Calculated properties

DFT (PBEsol) gives a neutral Te vacancy (next to 6 Sb) in a sheet of GeSb2Te4 (28-atom cell, from the pure elements) a formation energy of 1.6 eV.

optB88-vdW gives the neutral O vacancy (site 6 of 6) in ScZn3AlO6 (scandium zinc aluminum oxide) in R3m (33-atom supercell, referenced to the pure elements) (remark: doubtful: it includes the strain energy of another functional's geometry) a formation energy of 6.0 eV.

hybrid DFT (HSE06) gives a neutral C interstitial defect in Sc-Pt-Zn compound ScPtZn in P31m (27-atom supercell, referenced to the pure elements) (remark: doubtful: it includes the strain energy of another functional's geometry) a formation energy of 1.7 eV.

DFT (r2SCAN) gives the neutral Ag vacancy in RuAgO3 (ruthenium silver oxide) in Pmmm (30-atom supercell, referenced to the pure elements) a formation energy of 0.7 eV.

DFT (PBEsol) predicts that the neutral In vacancy (site 4 of 5) in In5AlN6 (indium aluminum nitride) in P3m1 (36-atom supercell, referenced to the pure elements) has a formation energy of 6.5 eV.

SevenNet-0 (machine-learned potential) gives neutral interstitial Pd in Y-Pd compound Y3Pd2 in R-3 (Y-rich case, periodic cell with 30 atoms) a formation energy of 0.8 eV.

SOGGA predicts that a neutral Ga vacancy in GaAl3P2As2 in R3m (32-atom cell, from the pure elements) (remark: doubtful) has a formation energy of 4.3 eV.

r2SCAN+rVV10 predicts that neutral antisite Zn on the Rh sublattice in Rh-Ni-Zn compound RhNiZn2 in P4/mmm (32-atom supercell, referenced to the pure elements) has a formation energy of 1.0 eV.

DFT (PBEsol) predicts that a neutral Cu vacancy (8-fold site) in TiCu5In2 in P4/mmm (32-atom cell, from the pure elements) has a formation energy of 0.5 eV.

hybrid DFT (HSE06) gives a neutral Fe vacancy in Ca2FeIrO6 in C2/m (40-atom cell, from the pure elements) (remark: not the ground state; doubtful: it includes the strain energy of another functional's geometry) a formation energy of 5.2 eV.

MACE-MPA-0 (machine-learned potential) predicts that a neutral Al vacancy (site 1 of 3) in InAl3As4 in I212121 (32-atom cell, from the pure elements) has a formation energy of 2.9 eV.

DFT (PBEsol) gives the neutral In vacancy (next to 3 N) in In4N2PAs in P3m1 (32-atom supercell, referenced to the pure elements) a formation energy of 3.9 eV.

DFT (PBEsol) predicts that neutral antisite Au on the Rh sublattice (site 1 of 2) in Y-Rh-Au compound Y4Rh3Au in P4/mmm (32-atom supercell, referenced to the pure elements) has a formation energy of 0.0 eV.

DFT (r2SCAN) gives a neutral P-on-Al antisite (site 5 of 6) in Al3N2P in Cm (36-atom cell, from the pure elements) a formation energy of 4.1 eV.

PET-OMat-S (machine-learned potential) gives a neutral Mg-on-Sn antisite in Mg2Rh4SnGe in P4/mmm (32-atom cell, from the pure elements) a formation energy of -0.3 eV.

DFT (r2SCAN) predicts that the neutral As vacancy in Y6SiAs2Se3 in C2/m (36-atom supercell, referenced to the pure elements) has a formation energy of 4.4 eV.